Calculated properties

Q: What does r2SCANh give for rhombohedral Sr3YTiO6 (R-3c)?
A: The calculated Eg (direct) is 1.92 eV and the density ρ is 5.21 g/cm^3.